[HSE06-D3(BJ)//r2SCAN+rVV10] hydroxylated MgO(111) (13.1 bridging OH nm⁻²), etch step *Mg + *OH + HCl(g) + H2O(g) → *Mg-Cl + H2O(g) + H2O(g) (HCl turning OH into H2O, with H2O as the proton's relay), 0.91 nm² cell: computed gap between the highest occupied and lowest unoccupied levels of the thin slab before reaction, including surface states = 3.84 eV, E_HOMO − E_vac of the slab before reaction = -4.51 eV, E_LUMO (slab, before reaction, vs. vacuum) = -0.67 eV, computed E_LUMO − E_HOMO of the reacted thin slab (surface states counted, any gas product removed) = 3.80 eV, vacuum-referenced energy of the slab's highest occupied state after reaction and desorption of any volatile product = -5.51 eV, lowest unoccupied energy level of the slab relative to vacuum after the reaction step and removal of any gaseous product = -1.71 eV
[DD-PBE0 on HSE06 geometries] Si-I, defect pair of substitutional Pt and substitutional Te, charge +1, spin 1/2, about Cs symmetry, nucleus: Pt with 3 Si at 2.32 to 2.33 Å and 1 Te at 2.59 Å, part of the defect and with the most spin: atomic spin population (Voronoi partitioning) = 0.210 electrons
[HISS] interstitial O near the interface of SiO2 on Si0.5Ge0.5(001) strained to Si, 0.9 Å into the Si0.5Ge0.5 from interface 2, bonded to 1 Ge + 1 Si at charge 0, bonded to 2 Si at charge -2, Fermi level at the VBM of Si0.5Ge0.5, against O2 molecules (remark: one site in one model; not checked against measurements): formation energy for a defect charge of 0 = -3.38 eV
[rev-vdW-DF2] adsorbed PH3 on Al-terminated Ni2Al3(10-11) (remark: this method missed its lab check): adsorption energy E_ads (negative = bound) = -0.73 eV
[LAK ΔSCF on r2SCAN geometries] amorphous In-Ga-Zn-O (In:Ga:Zn = 1:1:4), In atom (with a share of the trapped electrons; neighbours O at 2.18, 2.22, 2.37 and 2.41 Å; nearest metal Zn at 2.70 Å; 1.45 Å from the defect) at an O vacancy with one H 3.0 Å away (charge -1; as H on metal; the missing O was bonded to 1 In and 2 Zn; the metals nearest to the vacant site are In at 1.5 Å, Zn at 1.7 Å, Zn at 2.6 Å, Ga at 3.1 Å and Zn at 3.1 Å) (remark: not checked against measurements; a learned potential made the glass; metals trap two of the electrons, and in HSE06 such forms are almost never as stable as charge +1; without the cell's charged background, about 0.2 eV higher per unit of positive charge): core-electron binding energy shift ΔCEBE of In 3d from the In mean in the defect-free film = -0.19 eV
[B3LYP-D4/C-PCM with 12 explicit outer waters] [Hf(C7H5O2)(OH)3(H2O)2](aq), pentagonal bipyramidal, singlet, ligand bound by 2 carboxyl O; ligand, in any protonation state: benzoate: mean hafnium–carboxyl oxygen bond length = 2.318 angstrom, average Hf–OH bond length = 2.059 angstrom, average Hf–O distance to the coordinated water molecules = 2.284 angstrom, H-bond count with outer waters (solute as donor) = 6, hydrogen-bond number N_HB (donor: outer waters, acceptor: solute) = 8
[r2SCAN] P substituting for Al at the coincidence interface of Al3Sc(111) with N-terminated WC-type TaN(0001), substituting on the most compressed Al site, one solute atom per 0.87 nm², matched at 1:4 surface cells, rotated by 0°, TaN strained by -1.6% and -1.6% (remark: not checked against measurements; an idealized interface, with no sites tried inside the TaN): E_seg vs. substitutional solute in bulk Al3Sc (E_seg < 0: segregation favored) = 0.33 eV
[LC-ωPBE-D3(BJ)/SMD//B3LYP-D4 with no outer waters and a literature proton hydration energy] Bi(C2H6O7P2)(H2O)6+ = Bi(C2H5O7P2)(H2O)4 + 2 H2O + H+ (aqueous), ligand, in any protonation state: 1-hydroxyethane-1,1-diphosphonate (remark: the same calculation in ωB97M-V/SMD missed its lab check; the method's mean absolute error on like measurements is 4.1 log units): negative base-10 logarithm of the acid dissociation constant at 25 °C = -0.2